Calculated properties

formula, space group, case, theory, remark, ΔEf [eV]
Hf4CuZn3 intermetallic, "P4/mmm, no. 123", "V_Zn^{0} (site 1 of 2), 32-atom cell, chemical potentials of the pure elements", r2SCAN+SOC, doubtful: it includes the strain energy of another functional's geometry, 1.94
Ba4SrSn3O12, Im-3m, "neutral H interstitial, 40-atom cell, from the pure elements", MS1, doubtful: it includes the strain energy of another functional's geometry, -1.33
RhCoAl2 intermetallic, "Fm-3m, no. 225", "V_Rh^{0}, 32-atom cell, chemical potentials of the pure elements", LDA, doubtful: it includes the strain energy of another functional's geometry, 2.18
Ba2La2ZnW2O12, "R-3, no. 148", "La_i^{0}, 38-atom cell, chemical potentials of the pure elements", PBEsol, -, 2.36
SnSi2Ge3, "P21, no. 4", "V_Ge^{0} (next to 3 Si and 1 Sn), 24-atom cell, chemical potentials of the pure elements", PBEsol, -, 1.78
plutonium(III) oxysulfide, "P-3m1, no. 164", "V_O^{0}, 30-atom cell, chemical potentials of the pure elements", r²SCAN, doubtful: it includes the strain energy of another functional's geometry, 5.79
ordered Hf0.25Ti0.75Zn, "P4/mmm, no. 123", "V_Hf^{0}, 32-atom cell, chemical potentials of the pure elements", TPSS, doubtful: it includes the strain energy of another functional's geometry, 2.26
barium plumbate, "Imma, no. 74", "Xe_i^{0}, 30-atom cell, chemical potentials of the pure elements", HSE06, doubtful: it includes the strain energy of another functional's geometry, 8.23
copper zinc iodide Cu2ZnI4, "I-42m, no. 121", "Cu_i^{0}, 35-atom cell, chemical potentials of the pure elements", r2SCAN+D3(BJ)-ATM, -, 2.21
ordered Cs0.5Rb0.5LiSe, "P4mm, no. 99", "V_Se^{0} (site 2 of 2), 48-atom cell, chemical potentials of the pure elements", LDA, doubtful: it includes the strain energy of another functional's geometry, 4.38
Nb3Ru, P4/mmm, "neutral Nb vacancy (next to 4 Nb and 4 Ru), 32-atom cell, Ru-rich", PBEsol, -, 3.42
ScFeSi, P4/nmm, "neutral Si vacancy, 24-atom cell, from the pure elements", PET-OMat-S (machine-learned potential), -, 3.48
tantalum niobium oxide Ta2NbO6, "P42/mnm, no. 136", "V_Ta^{0}, 36-atom cell, chemical potentials of the pure elements", WC, doubtful: it includes the strain energy of another functional's geometry, 2.40
ordered AlAs0.8Sb0.2, "Imm2, no. 44", "Sb_Al^{0} (next to 4 As), 30-atom cell, chemical potentials of the pure elements", r2SCAN+rVV10, -, 2.89
Zr8CN7, P4/mmm, "neutral N vacancy (site 1 of 4), 32-atom cell, from the pure elements", r²SCAN, -, 3.71
hafnium zinc gallium nitride Hf4ZnGaN2, "P-6m2, no. 187", "V_Hf^{0} (site 2 of 2), 32-atom cell, chemical potentials of the pure elements", r²SCAN, -, 3.34
ordered BeZn2S0.5Se2.5, "P3m1, no. 156", "S_Se^{0} (site 4 of 5), 48-atom cell, chemical potentials of the pure elements", r²SCAN, -, -0.44
TaWSe3Te, "P3m1, no. 156", "Se_Ta^{0} (next to 6 Se), 36-atom cell, chemical potentials of the pure elements", r²SCAN, doubtful: it includes the strain energy of another functional's geometry, 3.69
sodium barium gallium fluoride NaBaGaF6, "P312, no. 149", "O_i^{0}, 27-atom cell, chemical potentials of the pure elements", r²SCAN, -, 2.36
cerium nickel boride CeNiB4, "I4/mmm, no. 139", "V_Ce^{0} (21-fold site), 24-atom cell, chemical potentials of the pure elements", r2SCAN+rVV10, -, 5.25
scandium indium aluminum nitride Sc3InAl2N6, "C2/m, no. 12", "V_Al^{0}, 36-atom cell, chemical potentials of the pure elements", LDA, doubtful: it includes the strain energy of another functional's geometry, 7.76
platinum silver bismuth oxide PtAgBi2O6, "R3, no. 146", "Ag_Bi^{0} (site 2 of 2), 30-atom cell, chemical potentials of the pure elements", SevenNet-l3i5 (machine-learned potential), -, 3.20
titanium selenide Ti2Se3, "P21/m, no. 11", "V_Se^{0} (3-fold site), Se-rich case, periodic cell with 30 atoms", r²SCAN, -, 3.41
potassium yttrium copper selenide K2Y4Cu4Se9, "C2/m, no. 12", "V_Cu^{0} (5-fold site), 38-atom cell, chemical potentials of the pure elements", SevenNet-0 (machine-learned potential), -, 0.00
scandium hafnium nitride Sc3Hf5N8, "R-3m, no. 166", "V_N^{0} (next to 4 Hf and 2 Sc), 32-atom cell, chemical potentials of the pure elements", MACE-MPA-0 (machine-learned potential), -, 3.95
NiCu2Al, Cm, "neutral Al vacancy, 36-atom cell, from the pure elements", HSE06, doubtful: it includes the strain energy of another functional's geometry, 1.17
Ga2Al4P3Sb3, "P-4m2, no. 115", "V_Al^{0} (site 2 of 2), 24-atom cell, chemical potentials of the pure elements", SevenNet-l3i5 (machine-learned potential), -, 2.23
Hf4SnSe9Te, "Cm, no. 8", "V_Hf^{0} (site 3 of 4), 30-atom cell, chemical potentials of the pure elements", r2SCAN+D3(BJ), "doubtful: the cell, or its vacuum, may be too small for this result", 6.65
Si4C, "C2/m, no. 12", "V_Si^{0} (site 3 of 4), Si-rich case, periodic cell with 30 atoms", PET-MAD-S 1.6 (machine-learned potential), -, 1.27
lanthanum platinum germanide La3Pt4Ge2, "C2/m, no. 12", "V_La^{0} (site 2 of 2), 27-atom cell, chemical potentials of the pure elements", PET-OMAD-S (machine-learned potential), -, 4.10
Sr5Ge2Sb, "Fmmm, no. 69", "V_Sb^{0}, 32-atom cell, chemical potentials of the pure elements", PET-OMat-S (machine-learned potential), -, 3.36
lanthanum iridium platinum silicide La2IrPt3Si4, "P-4m2, no. 115", "C_i^{0}, 40-atom cell, chemical potentials of the pure elements", HSE06, doubtful: it includes the strain energy of another functional's geometry, 2.68